Computed values

compound & space group & case & method & remark & result \\
\hline
Ta3O8 & Pmma & - & r2SCAN & - & G-modulus 79 GPa; E-modulus 209 GPa \\
Rb2Cd3In & Pmma & - & r2SCAN & - & G-modulus 9 GPa; E-modulus 23 GPa \\
Y5Au2 & C2/c & (100) surface & r2SCAN & - & surface energy 1.19 J m-2 \\
LiCaP & Pnma & - & r²SCAN+U & - & crystal density 2.27 g cm⁻³; energy above the convex hull of competing phases -80 meV per atom \\
MgCoTi(PO4)3 & R3c & - & r²SCAN+U & without scattering by spins & BTE-calculated LTC along the a axis at 300 K using r2SCAN+U 3.17 W/m·K; lattice contribution to the thermal conductivity along b at 300 K (Peierls–Boltzmann equation, r2SCAN with a Hubbard U correction) 3.17 W/m·K; c-axis lattice thermal conductivity at 300 K from the Boltzmann transport equation with r2SCAN+U 2.69 W/m·K; largest eigenvalue of κ_lat (r2SCAN+U, phonon BTE, T = 300 K) 3.17 W/m·K; average lattice thermal conductivity of the isotopically pure crystal at 300 K (BTE, r2SCAN+U) 3.01 W/m·K \\
MgIn2GeN4 & I-42m & - & r²SCAN+rVV10 & - & lattice thermal conductivity along the most conductive direction at 300 K (BTE, r2SCAN) 65.85 W/m·K \\
MgPt5Be4 & P4/mmm & - & r²SCAN, from the Fermi surface & - & mean free-carrier plasma frequency ωpl 6.36 eV \\
SmPd2Ga3 & P6/mmm & - & r2SCAN & - & crystal density 9.01 g cm⁻³; energy above the convex hull of competing phases 11 meV per atom; density of states at the Fermi level 0.34 per eV per atom \\